Simulation summary

PdGeS (No. 29) / PET-MAD-S 1.6 (machine-learned potential) (remark: without LO-TO splitting) / maximum zone-center phonon frequency (no LO-TO splitting): 341 cm^-1